Computed values

compound & space group & system & theory & remark & result \\
\hline
CaVB$_4$ & P6/mmm, #191 & titanium atom occupying a vanadium lattice site ($\mathrm{Ti_{V}}$), substituted fraction x = 1/4 & optB88-vdW & - & density of states within about 0.4 eV of the Fermi level 0.337 states/eV per atom \\
Ag2HgSnSe4 & Pmn21 & Te substituting for Ag, 1 in 8 & PET-OMat-S (machine-learned potential) & - & substitution energy 1.35 eV \\
In$_7$GaP$_5$As$_3$ & P3m1, #156 & neutral phosphorus-site vacancy ($\mathrm{V_{P}}$) (site 3 of 5), 48-site supercell & HLE17 & - & largest spin moment on one atom 0.096 μB \\
Zr$_5$TiSi$_4$ & P4/m, #83 & - & PBEsol & - & volume 17.7 Å³/atom \\
K$_2$BaMnV$_2$O$_8$ & P$\bar{3}$m1, #164 & neutral vanadium-site vacancy ($\mathrm{v_{V}}$), 28-site supercell & r²SCAN+rVV10 & doubtful: the result may have an error that comes from the set-up or the analysis & largest spin moment on one atom 2.895 μB \\
Sc2SbBi & Pbcm & - & N12 & doubtful: it includes the strain energy of another functional's geometry & formation energy -0.70 eV/atom \\
Sr$_2$PdGa$_{10}$ & I4/mmm, #139 & - & r²SCAN & - & density of states within about 0.4 eV of the Fermi level 0.262 states/eV per atom \\
CrIr$_2$ & P$\bar{6}$2m, #189 & neutral iridium-site vacancy ($\mathrm{V_{Ir}}$) (12-fold site), 27-site supercell & optB86b-vdW & - & density of states within about 0.4 eV of the Fermi level 1.032 states/eV per atom \\
In7N2PAs4 & Imm2 & neutral P interstitial, 28-atom cell & HSEsol & doubtful: the moment doesn't fit the electron count, so bands are partly filled on this k-mesh & theoretical gap between filled and empty levels 0.000 eV; net spin moment of the cell 0.750 μB; largest spin moment on one atom 0.103 μB \\
Hf4S5Te3 & Pm & neutral S vacancy (site 1 of 5), 24-atom cell, from the pure elements & PET-OMAD-S+D3(BJ) (machine-learned potential) & - & formation energy 4.19 eV \\
CsCo$_2$P$_2$(100) slab & I4/mmm, #139 & 12.7 Å thin film & PBEsol & - & mean distance to the nearest neighbour 2.414 Å; distance between the film's outermost nuclei 11.47 Å; shortest distance between two atoms 2.087 Å \\
Ca$_4$Rh$_3$H$_{12}$ & Im$\bar{3}$m, #229 & fluorine atom occupying a hydrogen lattice site ($\mathrm{F_{H}}$) (1-fold site), substituted fraction x = 1/24 & r²SCAN & - & lattice constant a 7.265 Å; mean distance from the doped site to its nearest neighbour 2.280 Å; change in volume per atom 0.517 % \\